DFT results

compound & method & remark & result \\
\hline
SnZr gate electrode on amorphous ZrO₂ & DFT-r2SCAN & a learned potential made the glass; this method failed a lab check: effective work function on HfO₂ & EWF 3.833 eV \\
MgPt gate electrode on amorphous SiO₂ & DFT-r2SCAN & a learned potential made the glass & EWF 3.415 eV; work function of the metal surface exposed by separating the interface 3.460 eV; work of adhesion W_ad for rigid separation 1.111 J m⁻² \\
crystalline TiN gate electrode on amorphous HfO₂, with 2 interfacial O atoms per nm² & DFT-r2SCAN & a learned potential made the glass; this method failed its lab check & EWF 4.366 eV \\
crystalline Zr₃NbC₄ gate electrode on amorphous Al₂O₃, with 2 interfacial O atoms per nm² & DFT-r2SCAN & a learned potential made the glass; this method failed its lab check & EWF 3.607 eV \\
largely disordered Cd₃Hf gate electrode on amorphous HfO₂, with 4.5 interfacial O atoms per nm² & DFT-r2SCAN & a learned potential made the glass; this method failed its lab check & EWF 4.003 eV \\
crystalline Pd3Ir on amorphous Al2O3 with 4.5 O/nm² between them & DFT-r2SCAN & a learned potential made the glass; this method failed its lab check & EWF 6.081 eV \\
Pt₃Sb gate electrode on amorphous SiO₂ & DFT-r2SCAN & a learned potential made the glass & EWF 4.755 eV; work function of the metal surface exposed by separating the interface 4.700 eV; work of adhesion W_ad for rigid separation 0.057 J m⁻² \\
Cr₃Si gate electrode on amorphous ZrO₂ & DFT-r2SCAN & a learned potential made the glass; this method failed a lab check: effective work function on HfO₂ & EWF 4.099 eV \\
crystalline W₃Ca gate electrode on amorphous Al₂O₃, with 4.5 interfacial O atoms per nm² & DFT-r2SCAN & a learned potential made the glass; this method failed its lab check & EWF 3.250 eV \\
crystalline Nb3WC4 on amorphous HfSiO4 with 2 O/nm² between them & DFT-r2SCAN & a learned potential made the glass; this method failed its lab check & EWF 5.131 eV \\
crystalline Zr₃WN₄ gate electrode on amorphous ZrO₂ & DFT-r2SCAN & a learned potential made the glass; this method failed its lab check & EWF 3.519 eV \\
crystalline HfTaC₂ gate electrode on amorphous ZrO₂, with 2 interfacial O atoms per nm² & DFT-r2SCAN & a learned potential made the glass; this method failed its lab check & EWF 4.588 eV \\
largely disordered CaW gate electrode on amorphous Al₂O₃, with 2 interfacial O atoms per nm² & DFT-r2SCAN & a learned potential made the glass; this method failed its lab check & EWF 3.264 eV \\
crystalline Mo₃WC₄ gate electrode on amorphous ZrO₂ & DFT-r2SCAN & a learned potential made the glass; this method failed its lab check & EWF 4.312 eV \\
crystalline TaZrN₂ gate electrode on amorphous HfSiO₄, with 4.5 interfacial O atoms per nm² & DFT-r2SCAN & a learned potential made the glass; this method failed its lab check & EWF 4.777 eV \\
La3Si on amorphous Al2O3 & DFT-r2SCAN & a learned potential made the glass; this method failed a lab check: effective work function on HfO₂ & EWF 3.439 eV \\
crystalline Mo₃HfC₄ gate electrode on amorphous ZrO₂, with 2 interfacial O atoms per nm² & DFT-r2SCAN & a learned potential made the glass; this method failed its lab check & EWF 3.869 eV \\
Zn₃Fe gate electrode on amorphous HfO₂ & DFT-r2SCAN & a learned potential made the glass; this method failed a lab check: effective work function on HfO₂ & EWF 3.821 eV \\
Pd3Cd on amorphous HfO2 & DFT-r2SCAN & a learned potential made the glass; this method failed a lab check: effective work function on HfO₂ & EWF 4.629 eV \\
AlCa gate electrode on amorphous HfO₂ & DFT-r2SCAN & a learned potential made the glass; this method failed a lab check: effective work function on HfO₂ & EWF 3.175 eV \\
RuW gate electrode on amorphous Al₂O₃ & DFT-r2SCAN & a learned potential made the glass; this method failed a lab check: effective work function on HfO₂ & EWF 4.299 eV \\
largely disordered AuLa gate electrode on amorphous HfSiO₄ & DFT-r2SCAN & a learned potential made the glass; this method failed its lab check & EWF 3.639 eV \\
Nb₃Pt gate electrode on amorphous HfO₂ & DFT-r2SCAN & a learned potential made the glass; this method failed a lab check: effective work function on HfO₂ & EWF 3.809 eV \\
Tl on amorphous Al2O3 & DFT-r2SCAN & a learned potential made the glass; this method failed a lab check: effective work function on HfO₂ & EWF 3.776 eV \\